Compound	Space group	Functional	Result
Co2 H3 O9 P3 Pb1	Cm, No. 8	hybrid DFT (HSE06)	high-frequency relative permittivity 3.19; refraction index 1.79; birefringence Δn 0.044; normal-incidence reflectivity from ε_∞ 0.080; electronic polarisability 21.0 Å³ per formula unit
Ba1 Hg1 S4 Sn1	Ama2, No. 40	r²SCAN and r²SCAN+rVV10	high-frequency relative permittivity 5.37; refraction index 2.32; birefringence Δn 0.324; normal-incidence reflectivity from ε_∞ 0.158; electronic polarisability 27.6 Å³ per formula unit; max. polar LO freq. 394 cm-1
Cr1 Mg1 O4	C2/m, No. 12	DFT (r2SCAN)	high-frequency relative permittivity 3.38; ionic contribution to the dielectric constant 4.05; refraction index 1.84; birefringence Δn 0.053; normal-incidence reflectivity from ε_∞ 0.087; electronic polarisability 7.82 Å³ per formula unit
B1 Mg3 N3	P63/m, No. 176	DFT (r2SCAN)	high-frequency relative permittivity 4.76; ionic contribution to the dielectric constant 7.22; refraction index 2.18; birefringence Δn 0.241; normal-incidence reflectivity from ε_∞ 0.138; electronic polarisability 9.37 Å³ per formula unit